Calculated properties

RPBE on r²SCAN geometries run on NbB2 (P6/mmm), Hf migration by the vacancy mechanism, on Nb's site, paired with a vacancy of Nb (remark: the same calculation in r2SCAN missed its lab check) finished: diffusion activation energy at constant vacancy concentration = 6.04 eV
HSE06 on r²SCAN geometries run on amorphous In-Ga-Zn-O (In:Ga:Zn = 2:1:3), In atom (neighbours O at 2.03, 2.05, 2.11 and 2.12 Å; nearest metal Zn at 3.15 Å; 2.53 Å from the defect) at interstitial H (charge +1; as a hydroxyl; nearest metals In at 2.5 Å, In at 2.7 Å, In at 2.8 Å, Zn at 2.9 Å and Zn at 3.1 Å) (remark: such values missed their lab check, which had only other elements; a learned potential made the glass) finished: QCC C_Q for In-115 = -172 MHz, electric field gradient asymmetry parameter = 0.63
RPBE//rev-vdW-DF2 run on cyclo[CCHCHCHCH] adsorbed on Al-terminated RuAl(100) precovered with 3.7 I per nm², A = 1.07 nm² (remark: the same calculation in rev-vdW-DF2 missed its lab check on clean surfaces) finished: formation energy referenced to gas-phase CH4 and H2 = 7.36 eV, shift in adsorption energy vs. the clean surface (positive if weaker) = 0.78 eV
ωB97X-D3(BJ) run on gas-phase ligand-exchange TS for CrO2Cl2 + SiH(CH3)3 → CrH(O)2Cl + SiCl(CH3)3, singlet reaction channel finished: bond-breaking Cr···Cl distance = 2.34 Å, MBO of the breaking Cr–Cl bond = 0.72, bond-breaking Si···H distance = 1.78 Å, MBO of the breaking Si–H bond = 0.27, distance between the Cr and H atoms of the bond being made = 1.60 Å, MBO(Cr···H) for the bond being formed = 0.59
PBE0-D3(BJ)/SMD//B3LYP-D4 run on Hf-O bond cleavage of the Hf silicate cluster model Hf(OH)3-OSi(OH)3 by acid hydrolysis with H3O⁺ in water, 3 additional explicit water molecules, 1 M etchant, hydrolysis (remark: this method missed its lab check; the metal has fewer neighbors than in many solids, so may react far more easily than its film; the metal may hold too few waters; ωB97M-V's barriers on metals are below measured ones; forms with a further bridge, which can be much lower, were left out) finished: Gibbs free energy of activation ΔG‡ at 25 °C for the greatest climb from the reactants or any previously reached minimum = 59.3 kJ/mol, log10(k_Eyring/s⁻¹) per bond at 25 °C with 1 mol/L etchant = 2.4
r2SCAN run on substitutional Pb solute at the (221)[1-10] Σ9 symmetric tilt grain boundary of fcc Al, coverage of 1 Pb per 0.48 nm² of grain boundary, loaded in tension perpendicular to the boundary at 0 K without Poisson contraction, 80-site bicrystal supercell with a smallest lateral dimension of 5.6 Å and boundaries separated by 14 Å, strain referenced to the pristine bicrystal's length finished: Al–Al distance across the most strained bond at 0% strain = 2.76 Å, radius of the largest cavity at a strain of 0%, from its centre to the nearest nucleus = 2.3 Å
DD-PBE0 on r²SCAN+rVV10 geometries run on rutile cell of 16 TiO2 formula units in which 3 V and 1 Li occupy Ti sites, lowest in energy of the arrangements tried, cell shape and volume relaxed, space group P1 (remark: not checked against measurements) finished: calculated band-gap energy = 2.55 eV
HSE06-D3(BJ)//r²SCAN+rVV10 run on amorphous SiO2 with 4.1 F per nm², etch step (*O)2SiF2 + H(g) → (*O)SiHF2 + *O• (H• breaking the Si-O back bond, from the Si side), at a site with one Si that starts bonded to F at 1.56, F at 1.58, O at 1.60 and O at 1.61 Å, whose 1.60 Å bond breaks, 1.45 nm² cell (remark: not checked against measurements; one patch of a glass that a learned potential made; one site of one small amorphous model; the surface is metastable, as it has a lower form) finished: reactant adsorption energy (negative if bound) = -0.05 eV
HSE06 run on HfZrO4 (Pc, #7), Ti–La complex (TiHf–LaZr), atomically ordered alloy, global-minimum geometry for each charge state q (remark: not checked against measurements) finished: variation in defect formation energy with Fermi level at the top of the valence band, charge state -1, isotropic volume change of -1.5% = 200 meV, variation in defect formation energy with Fermi level at the top of the valence band, charge state -1, isotropic volume change of +1.5% = -204 meV, change in defect formation energy at -2% biaxial strain in the (001) plane for charge state -1, with the Fermi level at the VBM = 311 meV, change in defect formation energy at +2% biaxial strain in the (001) plane for charge state -1, with the Fermi level at the VBM = -399 meV, formation energy change ΔE_form at the VBM for defect charge -1 (uniaxial stress ∥ [100], -1% strain) = 29 meV, formation energy change ΔE_form at the VBM for defect charge -1 (uniaxial stress ∥ [100], +1% strain) = -39 meV
r²SCAN+rVV10 run on ZrO2 in the antipolar Pbca structure, dual-substituted on the cation sublattice with 3.12% Ba and 6.25% Ta, unstressed, disorder represented by a single Zr29Ta2BaO64 quasirandom cell finished: mean Ta charge state from Bader partitioning, positive for electron loss = 3.03 e, mean Zr charge state from Bader partitioning, positive for electron loss = 2.69 e, mean Ba charge state from Bader partitioning, positive for electron loss = 1.54 e, mean O charge state from Bader partitioning, positive for electron loss = -1.34 e
rev-vdW-DF2 run on gaseous YC14H19O, the monomer of Y2(OtBu)2(C5H5)4, corresponding to a hypothetical crystal of space group P21/c with a primitive cell of 2 formula units, packed as in the Er analogue finished: dipole moment = 0.25 D
RPBE//rev-vdW-DF2 run on CH3 on CO/Ru(0001) at a precoverage of 9.8 CO/nm², A = 1.02 nm² (remark: the same calculation in rev-vdW-DF2 missed its lab check on clean surfaces) finished: energy of adsorption (negative = exothermic) = -1.14 eV, shift in adsorption energy vs. the clean surface (positive if weaker) = 0.64 eV
DD-PBE0 on HSE06 geometries run on α-Al2O3 (R-3c), Ga on Al's site next to a vacancy of O, charge -1, spin 1/2, about C1 symmetry, nucleus: Al with 5 O at 1.79 to 2.09 Å, 2.51 Å from the atom with the most spin finished: spin density integrated over the atom's Voronoi cell = 0.140 electrons
r2SCAN run on Si (Fd-3m, #227), interstitial Ni at the 90° Shockley partial, Burgers vector 1/6⟨112⟩, line along ⟨110⟩, glide plane (111), core structure: glide set, with the single-period reconstruction, one defect per 15.4 Å of line finished: distance between nickel and its closest atom in the bulk, charge 0 = 2.29 Å, Löwdin charge of Ni in the bulk, charge state 0 = 0.51 e, ΔV_rel (bulk, q = 0) = 4.3 Å3
ωB97M-V/SMD//B3LYP-D4 run on the aqueous cleavage of the Sn-O bond of Sn(CH3)(OH)2-OSn(OH)2CH3 (a cluster model of a tin-oxo resist) by two HF, 3 further explicit waters, etchant at 1 mol/L, its parts already together, an alternative to the lowest path found, a path on which the metal first binds the new group (remark: this method missed its lab check; the metal has fewer neighbors than in many solids, so may react far more easily than its film; the metal may hold too few waters; ωB97M-V's barriers on metals are below measured ones; forms with a further bridge, which can be much lower, were left out) finished: Gibbs free energy of activation ΔG‡ at 25 °C for the greatest climb from the reactants or any previously reached minimum = 36.0 kJ/mol
optB88-vdW//rev-vdW-DF2 run on H2O adsorbate on Ir(211) precovered with ethylcyclopentadienyl at an areal density of 1.6 nm⁻², A = 1.82 nm² (remark: the same calculation in rev-vdW-DF2 missed its lab check on clean surfaces; the clean surface's cell may differ in width) finished: shift in adsorption energy vs. the clean surface (positive if weaker) = 0.08 eV